CrVP2Se8 [C2, no. 5], atomically thin sheet, 1L; HSE06; theoretical energy band gap: 1.20 eV
VNbSnS6 [Cm, no. 8], atomically thin sheet, N = 2 layers; rev-vdW-DF2; theoretical energy band gap: 0.00 eV